DFT results

R-3c Ti2O3(01-12) on Pmc21 AlGaN2(100) [wurtzite (11-20)] | r²SCAN+rVV10 (remark: this method failed a lab check: work of separation) | work per unit area to separate the interface into two free surfaces: 2.97 J/m2
NbRh3(111) [Pm-3m]/Th(111) [Fm-3m] junction | r²SCAN+rVV10 | work per unit area to separate the interface into two free surfaces: 4.17 J/m2 | minimum distance across the interface d_min: 2.60 angstrom | work function of NbRh3 minus that of Th: 1.50 eV